First-principles data

Calculations on monoclinic ZnIr3Mg6 (C2/m) with r²SCAN yield a mean atoms-in-molecules (AIM) charge on Mg of 1.55 e, a mean atoms-in-molecules (AIM) charge on Ir of -2.79 e and a mean atoms-in-molecules (AIM) charge on Zn of -0.91 e. With r2SCAN+U, we obtain for monoclinic FeKB4O6F3 (P2_1/c) a number of electrons in occupied 3p states per K atom of 6.0, an occupied K 3p band center relative to the valence band maximum of -12.77 eV, a number of electrons in occupied 3d states per Fe atom of 6.2, an occupied Fe 3d band center relative to the valence band maximum of -3.15 eV, a number of electrons in occupied 2p states per B atom of 1.0 and an occupied B 2p band center relative to the valence band maximum of -7.50 eV. With r2SCAN+rVV10, we obtain for rhombohedral Ag2TlKCl6 (R3) a m* of holes parallel to the (001) plane of 2.3 m0 and a c-axis hole mass m_h,c of 1.6 m0. With r²SCAN, we obtain for orthorhombic Pd9Si2 (Pnma) an average QTAIM atomic volume of Pd of 15.7 Å^3 and an average QTAIM atomic volume of Si of 9.4 Å^3. Calculations on orthorhombic AlZn2Pd3 (Cmmm) with r²SCAN yield an enthalpy of formation of -0.7 eV/atom. With r²SCAN, we obtain for monoclinic UBeBaS4 (P2_1/m) an enthalpy of formation of -1.8 eV/atom. Calculations on orthorhombic KHgC2N2I (Cmcm) with r2SCAN+rVV10 yield a calculated minimum direct energy gap of 3.05 eV and a calculated energy gap including spin-orbit interaction of 2.65 eV. With r²SCAN, we obtain for YAlO3 (R-3c) a m* of holes parallel to the (001) plane of 3.0 m0 and a c-axis hole mass m_h,c of 0.57 m0. Calculations on Ag2FeGaO4 (P-3m1) with r2SCAN + SOC yield a magnetocrystalline anisotropy K of 0.23 MJ/m³ and a magnetic anisotropy energy (MAE) of 0.14 meV per magnetic atom. Calculations on trigonal PuZnAcO6 (P312) with r2SCAN+U yield a saturation magnetization of 0.086 T. With r2SCAN+U, we obtain for tetragonal Mn2PrBaO5 (P4/mmm) a total magnetization excluding 4f moments of 0.00 μB per formula unit. Calculations on tetragonal Sn3Au4Ba2Ge (P-4m2) with r²SCAN yield an interband contribution to ε_2 at 3 eV of 10 and an interband contribution to ε_2 at 5 eV of 6.5.